First-principles data

crystal, case, theory, remark, result
amorphous InZnO_x (In/Zn = 2/1), "O atom (neighbours In at 2.04 Å (which has 4 O), In at 2.11 Å (5 O), In at 2.30 Å (5 O), In at 2.35 Å (6 O); 2.62 Å from the defect) at an O vacancy holding one H (charge +1; as H on metal; the missing O was bonded to 3 In and 1 Zn; nearest metals In at 1.9 Å, In at 2.3 Å, In at 2.3 Å, Zn at 2.7 Å and In at 3.3 Å)", r2SCAN ΔSCF, "not checked against measurements; a learned potential made the glass; without the cell's charged background, about 0.2 eV higher per unit of positive charge", ΔEB(O 1s) with respect to the pristine-film O average 0.15 eV
clean (0001) surface of hexagonal La₂O₃, "surface O atom (bonded to 3 La, and to Ru of the adsorbate; 0.1 Å above the adsorbate-free surface's top heavy atom) beside intact adsorbed RuO4, at a coverage of 0.83/nm²", r2SCAN ΔSCF on r2SCAN+rVV10 geometries, "its lab check passed, but had no case like this; the substrate's O line converged slowly; a little less sure, as it converged slowly", ΔEB(O 1s) relative to the substrate line 0.18 eV; relaxation contribution to the O 1s chemical shift with respect to the substrate peak -0.39 eV